r²SCAN+SOC run on C15 TiCo2 (space group Fd-3m), K substituting for Ti, 1 in 8 finished: substitution energy = 5.40 eV
r2SCAN run on Al5P4Sb (space group I-4), (100) surface, 13.3 Å film finished: surface formation energy = 1.47 J/m^2
PBEsol run on SnInAu (space group No. 216) (remark: doubtful) finished: density of electronic states g(E) within roughly 0.4 eV on either side of the Fermi level = 0.381 states/eV per atom
PBEsol run on Al6Ta, thin (101)-oriented layer, about 8 Å thick ({771} on the underlying cubic axes), with Cu for the outermost Al finished: mean nearest-neighbour distance = 2.657 Å, height difference Δz between the highest and lowest atoms = 7.109 Å, substituent–host nearest-neighbor distance in the film = 2.483 Å
HSE06 run on Al3PdCa3Ge2 (space group No. 189) finished: E_f = -0.68 eV/atom
HSE06 run on Pt5Cu4 (space group I4/mmm), (100) surface, 8.1 Å film finished: density of electronic states g(E) within roughly 0.2 eV on either side of the Fermi level = 0.466 states/eV per atom
r2SCAN run on Pd3Co5 (space group No. 156), (11-20) face, 6.5 Å film finished: density of electronic states g(E) within roughly 0.2 eV on either side of the Fermi level = 0.788 states/eV per atom, spin polarisation in the vicinity of the Fermi level = -61.35 %, maximum atom-resolved spin moment = 2.205 μB
PBEsol run on AlCuMg2, thin (0001)-oriented layer, about 13 Å thick (on the ordered crystal's own axes), with Zn for the outermost Mg finished: density of electronic states g(E) within roughly 0.2 eV on either side of the Fermi level = 0.309 states/eV per atom
PBEsol run on Y3GeTe2 (space group No. 164), Te_Ge^{×} center, 24-atom cell finished: density of electronic states g(E) within roughly 0.4 eV on either side of the Fermi level = 0.397 states/eV per atom
r2SCAN run on Al3NiCo3 (space group No. 160), (11-20) face, 6.6 Å film finished: magnetization M = 0.83 μB per atom
r2SCAN run on AgPSe (space group No. 62), (100) face, 18.4 Å film finished: density of electronic states g(E) within roughly 0.2 eV on either side of the Fermi level = 0.134 states/eV per atom
r2SCAN run on AgPt3 (space group No. 139), Zn_Ag center, 1 in 8 finished: density of electronic states g(E) within roughly 0.4 eV on either side of the Fermi level = 1.000 states/eV per atom
PBEsol run on RuRh2Co (space group R-3m) finished: polycrystalline P-wave velocity = 6.548 km/s, transverse elastic wave velocity in the polycrystal = 3.770 km/s, Debye characteristic temperature from elastic data = 532.3 K
PBEsol run on ordered Zr0.5Ti0.5N (space group No. 141), Zr_Ti^{×} center, 32-atom cell finished: density of electronic states g(E) within roughly 0.4 eV on either side of the Fermi level = 0.397 states/eV per atom
r²SCAN+D4 run on In2TeS4 (space group C2/m) (remark: doubtful: it includes the strain energy of another functional's geometry) finished: ΔE_mix vs. C2/m In2Te5 and C2/m In2S5 = -145.2 meV atom⁻¹
PBEsol0 run on VNbO5 (space group No. 62), Ir_Nb center, 1 in 4 (remark: doubtful: the run may have ended in a false, metastable or unconverged electronic or spin state) finished: calculated widest gap in the density of states around EF = 0.945 eV, calculated gap between the highest occupied and lowest unoccupied levels = 0.000 eV
EV93 run on Sn4TiS9Se (space group No. 8), freestanding sheet, 1 layer finished: conduction band minimum below the vacuum level = 5.26 eV
PBEsol run on ordered Sc2S0.5Se2.5 (space group No. 12), S_Se^{×} center (site 1 of 3), 30-atom cell, from the pure elements finished: ΔEf = -0.38 eV
LDA run on KICl2 (space group R-3m), neutral H interstitial, 28-atom cell, from the pure elements (remark: doubtful: it includes the strain energy of another functional's geometry) finished: ΔEf = -0.02 eV
PBEsol run on La4Ba3O9 (space group No. 146) finished: E_f = -3.15 eV/atom
r2SCAN run on GaKH2 (space group No. 63), (001) face, 4.5 Å film finished: film thickness measured between the outermost atomic centers = 2.428 Å, shortest nearest-neighbor distance = 1.608 Å
PBEsol run on SnAgFrF6 (space group No. 149) finished: VRH shear modulus G = 5.83 GPa, E_VRH = 16.02 GPa, c11 = 35.85 GPa, c12 = 27.31 GPa, c13 = 14.26 GPa, c33 = 22.22 GPa
HISS+SOC run on Al4Ag3CuPt2Rh2Ti4 (space group No. 121) finished: density of electronic states g(E) within roughly 0.4 eV on either side of the Fermi level = 0.412 states/eV per atom
EAM (force field) run on AuNiPdTi (space group No. 119) finished: volume per atom = 15.4 Å3/atom